Simulation summary

monoclinic Cu2BaF8 in No. 5 was studied in DFT (r2SCAN) (remark: signs depend on the cell's orientation), where its second-harmonic coefficient (d22) equals 20.4 pm/V, its second-harmonic coefficient (d16) equals -2.09 pm/V, its second-harmonic coefficient (d14) equals 1.29 pm/V and its second-harmonic coefficient (d23) equals 0.97 pm/V.
orthorhombic GaInSr2O5 in No. 36 was studied in DFT (r2SCAN) (remark: signs depend on the cell's orientation), where its second-harmonic coefficient (d32) equals -0.75 pm/V, its second-harmonic coefficient (d31) equals -0.48 pm/V and its second-harmonic coefficient (d33) equals 0.31 pm/V.
tetragonal Al2SiS in No. 122 was studied in DFT (r2SCAN) (remark: signs depend on the cell's orientation), where its second-harmonic coefficient (d14) equals -30.7 pm/V.
Within DFT (r2SCAN), monoclinic Pb2TiO7Se2ClF in No. 4 (remark: signs depend on the cell's orientation) is found to have a second-harmonic coefficient (d23) of 1.88 pm/V, a second-harmonic coefficient (d22) of 1.52 pm/V, a second-harmonic coefficient (d14) of -0.75 pm/V and a second-harmonic coefficient (d16) of -0.03 pm/V.
cubic W2ZrO8 in No. 198 was studied in DFT (r2SCAN) (remark: signs depend on the cell's orientation), where its second-harmonic coefficient (d14) equals -0.17 pm/V.
Within DFT (r2SCAN), La2WO6 in Pmn21 (remark: signs depend on the cell's orientation) is found to have a second-harmonic coefficient (d31) of 0.97 pm/V, a second-harmonic coefficient (d32) of 0.76 pm/V and a second-harmonic coefficient (d33) of 0.08 pm/V.
Within DFT (r2SCAN), cubic HgMg3S4 in No. 215 (remark: signs depend on the cell's orientation) is found to have a second-harmonic coefficient (d14) of 7.78 pm/V.
MgZn2WO6 in R3 was studied in DFT (r2SCAN) (remark: signs depend on the cell's orientation), where its second-harmonic coefficient (d11) equals 2.00 pm/V, its second-harmonic coefficient (d22) equals 1.80 pm/V, its second-harmonic coefficient (d31) equals 1.54 pm/V and its second-harmonic coefficient (d33) equals -0.20 pm/V.